Computed values

Q: What does r²SCAN give for Dy2Rh3Si5(001) surface (space group C2/c, #15)?
A: The surface energy σ is 1.4 J m-2.